Simulation summary

Formula	Symmetry	Functional	Result
BaZn2Sn2O7	I4/mmm, no. 139	r2SCAN	modulus of elasticity in shear 76.8 GPa; Young's modulus of elasticity 199 GPa; ν 0.30; mass per unit volume 6.87 g/cc; bulk modulus B 162 GPa; universal elastic anisotropy index 0.15
B33 ZrNi	Cmcm, no. 63	r2SCAN	single-crystal elastic constant C11 197 GPa; single-crystal elastic constant C12 102 GPa; single-crystal elastic constant C13 131 GPa; single-crystal elastic constant C22 210 GPa; single-crystal elastic constant C23 123 GPa; single-crystal elastic constant C33 213 GPa
Rb2CoBr2F2	C2/m, no. 12	r2SCAN+U+rVV10	hole band mass in a direction inclined at 2° to [001] 4.0 m₀; hole effective mass along the b axis 7.3 m₀
TaCo5	Cmmm, no. 65	r2SCAN	C_abs/V of a small sphere in water (400–700 nm) 8.3 μm²/μm³; C_abs/V of a small sphere in water (700–1350 nm) 3.3 μm²/μm³
SrMgAu5	I-4m2	r2SCAN	average atomic basin volume of strontium from Bader analysis 17.2 Å3; average atomic basin volume of magnesium from Bader analysis 6.0 Å3; average atomic basin volume of gold from Bader analysis 23.6 Å3
Pd2ZrIn	P63/mmc, no. 194	r2SCAN	interband contribution to ε2 at 3 eV 16; interband contribution to ε2 at 5 eV 6.9
Mg2NbPt3Sb3	Cc, no. 9	r2SCAN	mean net atomic charge of Mg from Bader analysis 1.64 e; mean net atomic charge of Nb from Bader analysis 1.47 e; mean net atomic charge of Pt from Bader analysis -1.64 e; mean net atomic charge of Sb from Bader analysis 0.05 e
BiInGa2S6	C2/c, no. 15	r2SCAN	main component Vzz of the EFG tensor at Bi 6.57 ×10²¹ V/m²; (Vxx − Vyy)/Vzz at the Bi site 0.32; absolute value of eQV_zz/h at the bismuth nucleus 67.0 MHz; maximum bismuth nuclear quadrupole resonance (NQR) frequency 11.1 MHz; main component Vzz of the EFG tensor at In -11.2 ×10²¹ V/m²; (Vxx − Vyy)/Vzz at the In site 0.26
AgMnF4	P21/c, no. 14	r2SCAN+U	single-crystal elastic constant C46 -5.9 GPa
RhGa2Sn	Cmcm	r2SCAN	modulus of elasticity in shear 41.0 GPa; Young's modulus of elasticity 110 GPa; ν 0.34; mass per unit volume 8.54 g/cc; bulk modulus B 109 GPa; universal elastic anisotropy index 1.2
CaRhAs	P-62m, no. 189	r2SCAN	average atomic basin volume of calcium from Bader analysis 12.4 Å3; average atomic basin volume of rhodium from Bader analysis 20.1 Å3; average atomic basin volume of arsenic from Bader analysis 22.8 Å3
Rb2NpF8	I4/mmm, no. 139	r2SCAN shifted to the HSE06 gap	RI at 589 nm (polarization ⊥ c) 1.50; refractive index at 589 nm for light polarized along c 1.53